First-principles data

1. monoclinic tin(IV) selenite (Sn(SeO3)2) (P21/c), Sb substitutional on Sn, under the most favorable growth conditions for the defect: r2SCAN with HSE06 band edges ΔHf (EF = E_VBM + Eg/2) 0.07 eV
2. Ba3In2O6 (I4/mmm), F on O's site, site 4e at 0 0 0.3, in the growth that favours it most: r2SCAN with HSE06 band edges (remark: further charges may be stable) ΔHf (EF = E_VBM + Eg/2) -0.40 eV
3. Ba3SiO5 (I4/mcm), V on Si's site, in the growth that favours it most: r2SCAN with HSE06 band edges ΔHf (EF = E_VBM + Eg/2) -0.31 eV
4. alpha-NaFeO2-type HfN2Sr, Nb substitutional on Hf, under the most favorable growth conditions for the defect: r2SCAN with HSE06 band edges (remark: further charges may be stable) ΔHf (EF = E_VBM + Eg/2) -0.17 eV
5. orthorhombic ZnGeN2 (Pna21), Al on Ge's site, in equilibrium with the phases into which the crystal would decompose: r2SCAN with HSE06 band edges (remark: further charges may be stable) ΔHf (EF = E_VBM + Eg/2) 1.01 eV
6. Y2WO6 (P212121), Nb on W's site, in the growth that favours it most: r2SCAN with HSE06 band edges ΔHf (EF = E_VBM + Eg/2) 0.65 eV
7. monoclinic Nb2O15P4 (P21), Ta substitutional on Nb, Wyckoff 2a (0.2, 0, 0.4), at the chemical potential limit that most favors the defect: r2SCAN with HSE06 band edges (remark: further charges may be stable) ΔHf (EF = E_VBM + Eg/2) 0.22 eV
8. ringwoodite (magnesium orthosilicate), F substitutional on O, under the most favorable growth conditions for the defect: r2SCAN with HSE06 band edges ΔHf (EF = E_VBM + Eg/2) 0.82 eV
9. pyrochlore-type lanthanum zirconate, Zr antisite on the La site, under the most favorable growth conditions for the defect: r2SCAN with HSE06 band edges (remark: further charges may be stable) ΔHf (EF = E_VBM + Eg/2) -0.65 eV
10. monoclinic K6O7Si2 (P21/c), Cl substitutional on O, Wyck. 4e, frac. coords 0.43 0.66 0.63, defect's lowest-energy growth limit: r2SCAN with HSE06 band edges ΔHf (EF = E_VBM + Eg/2) 1.27 eV
11. LiBO2 (I-42d), Ge on B's site, in the growth that favours it most: r2SCAN with HSE06 band edges ΔHf (EF = E_VBM + Eg/2) 2.29 eV
12. wolframite indium niobate, F substitutional on O, at (0.24, 0.12, 0.6), Wyckoff 4g, synthesis conditions most conducive to this defect: r2SCAN with HSE06 band edges (remark: further charges may be stable) ΔHf (EF = E_VBM + Eg/2) -0.90 eV
13. monoclinic NOS2Y3 (C2/m), N antisite on the S site, 4i, frac. coords. 0.22 0 0.15, growth conditions minimizing the defect's E_form: r2SCAN with HSE06 band edges ΔHf (EF = E_VBM + Eg/2) 2.04 eV
14. orthorhombic Br2FLa2N (Ibam), Br vacancy, under the most favorable growth conditions for the defect: r2SCAN with HSE06 band edges ΔHf (EF = E_VBM + Eg/2) -0.78 eV
15. YBiO3 (R3c), F on O's site, in the growth that favours it most: r2SCAN with HSE06 band edges (remark: further charges may be stable) ΔHf (EF = E_VBM + Eg/2) 0.33 eV
16. SrMg2N2 (P-3m1), O on N's site, in the growth that favours it most: r2SCAN with HSE06 band edges ΔHf (EF = E_VBM + Eg/2) 0.54 eV